Computed values

Within the RPA on formation and cohesion (on PBEsol's orbitals), orthorhombic ZrSrO3 (space group Pnma) (remark: from hcp Zr) is found to have a formation energy E_f at the RPA level of -3.53 eV atom⁻¹. As measured, it has a formation enthalpy of -3.6634 eV/atom (298 K).
Within the RPA on formation and cohesion (on PBEsol's orbitals), tetragonal V2La3N6 (space group I4/mmm) is found to have a formation energy E_f at the RPA level of -1.28 eV atom⁻¹.
Within the RPA on formation and cohesion (on PBE's orbitals), rock salt PdH is found to have a formation energy E_f at the RPA level of -0.01 eV atom⁻¹ and an atomisation energy per atom within the random phase approximation (RPA) of 2.96 eV atom⁻¹. Measurements on PdH (Fm-3m) find a cohesive energy of 3.29 eV per atom.
orthorhombic In4RhLa (space group Pmma) was studied in the RPA on formation and cohesion (on PBEsol's orbitals) (remark: from fcc In), where its formation energy E_f at the RPA level equals -0.52 eV atom⁻¹.
CsSnAs (space group C2/m) was studied in the RPA on formation and cohesion (on PBEsol's orbitals) (remark: from white Sn), where its formation energy E_f at the RPA level equals -0.48 eV atom⁻¹.
Within the RPA on formation and cohesion (on PBEsol's orbitals), Zr4IrSi4 (space group C2/m) (remark: from hcp Zr) is found to have a formation energy E_f at the RPA level of -1.00 eV atom⁻¹.
LiCaYF6 (space group P-3) was studied in the RPA on formation and cohesion (on PBEsol's orbitals), where its formation energy E_f at the RPA level equals -3.98 eV atom⁻¹ and its atomisation energy per atom within the random phase approximation (RPA) equals 5.16 eV atom⁻¹.
Within the RPA on formation and cohesion (on PBEsol's orbitals), orthorhombic Be3CuS4 (space group Pmm2) is found to have a formation energy E_f at the RPA level of -0.96 eV atom⁻¹ and an atomisation energy per atom within the random phase approximation (RPA) of 3.90 eV atom⁻¹.
orthorhombic SnBa (space group Cmcm) was studied in the RPA on formation and cohesion (on PBEsol's orbitals) (remark: from white Sn), where its formation energy E_f at the RPA level equals -0.82 eV atom⁻¹.
tetragonal CoMgSi (space group P4/nmm) was studied in the RPA on formation and cohesion (on PBEsol's orbitals) (remark: from ferromagnetic hcp Co), where its formation energy E_f at the RPA level equals -0.33 eV atom⁻¹.
orthorhombic Sc2S3 (space group Immm) was studied in the RPA on formation and cohesion (on PBEsol's orbitals), where its formation energy E_f at the RPA level equals -2.13 eV atom⁻¹ and its atomisation energy per atom within the random phase approximation (RPA) equals 5.19 eV atom⁻¹. Measurements on Sc2S3 (Fddd) find a formation enthalpy of -1171.5 kJ/mol (298 K) and a cohesive energy of 5.71 eV per atom (heats of formation).
Within the RPA on formation and cohesion (on PBEsol's orbitals), orthorhombic Rh2Si (space group Pnma) is found to have a formation energy E_f at the RPA level of -0.68 eV atom⁻¹ and an atomisation energy per atom within the random phase approximation (RPA) of 5.74 eV atom⁻¹.